Simulation summary

Ba-Rh-Cu compound BaRh3Cu2 (P6/mmm, #191) / HSE / calculated E_g: 0.00 eV
Al6BAs7 (R3m) / GW (G0W0@r2SCAN) / calculated E_g: 1.25 eV
yttrium copper sulfide YCuS2 (Pnma, #62) / optB86b-vdW / calculated E_g: 1.74 eV
KLiCrO4 (I-4), -1% biaxial strain in the (001) plane / HSE / calculated E_g: 4.61 eV
C13H12N2O2 (P-1) / r2SCAN+D4 / calculated E_g: 2.53 eV
InGa4N2As3 (R3m), +2.4% uniaxial strain along [11-20], other dimensions held / PBEsol+D3 / calculated E_g: 0.00 eV
potassium aluminum fluoride K2AlF6 (P-3m1, #164), 10 GPa / LAK / calculated E_g: 0.00 eV
calcium lanthanum oxide CaLa2O4 (Cmcm, #63) / HSE / calculated E_g: 4.16 eV
Mn-Pt-Pd-Ni compound Mn3Pt2PdNi6 (Pmm2, #25) / HSE / calculated E_g: 0.00 eV
Mo3MnIr4 (Cmmm), on the lattice of V3MnIr4 / r²SCAN / calculated E_g: 0.00 eV
Ag-Tl compound Ag2Tl (Cmcm, #63) / HSE / calculated E_g: 0.00 eV
Sr6SSe3Te2 (C2/m, #12) / PBE0 / calculated E_g: 3.36 eV